Computed values

- V3Ga2N (P4_132, No. 213): DFT (r2SCAN) quadrupole coupling size (Ga) 17.0 MHz, highest NQR line (Ga) 8.50 MHz, field gradient Vzz (N) -0.80 ×10²¹ V/m², field gradient's asymmetry (N) 0.00, quadrupole coupling size (N) 0.397 MHz, highest NQR line (N) 0.297 MHz
- ScCoNiB2 (I-4m2, No. 119): DFT (r2SCAN) absorption of a small sphere in water (400 to 700 nm) 19 μm²/μm³, absorption of a small sphere in water (700 to 1350 nm) 4.6 μm²/μm³
- C20H34N4O4S2 (P-1): r2SCAN+rVV10 nearest neighbours (C–S) 1.74 Å
- Cs2PuI2Cl4 (C2/m): r2SCAN+U field gradient Vzz (Cs) 1.67 ×10²¹ V/m², field gradient's asymmetry (Cs) 0.29, quadrupole coupling size (Cs) 0.138 MHz, highest NQR line (Cs) 0.029 MHz, field gradient Vzz (I) 18.6 ×10²¹ V/m², field gradient's asymmetry (I) 0.09
- NbVO4 (C2/m, No. 12): r2SCAN+U field gradient Vzz (Nb) 2.68 ×10²¹ V/m², field gradient's asymmetry (Nb) 0.95, quadrupole coupling size (Nb) 20.7 MHz, highest NQR line (Nb) 3.19 MHz, field gradient Vzz (V) -7.77 ×10²¹ V/m², field gradient's asymmetry (V) 0.19
- CaZn2F6 (P-31m): r2SCAN shifted to the HSE06 gap refractive index at 589 nm (across c) 1.47, refractive index at 589 nm (along c) 1.46
- Li2PbCeCl8 (P-1, No. 2): r2SCAN+rVV10 volume 27.0 Å³ per atom
- MnOsSb2O6 (P21/c): r2SCAN+U sizes of spin moments (with spin-orbit coupling, Mn) 4.22 μB, sizes of spin moments (with spin-orbit coupling, Os) 0.87 μB, net spin moment (with spin-orbit coupling) 3.08 μB per formula unit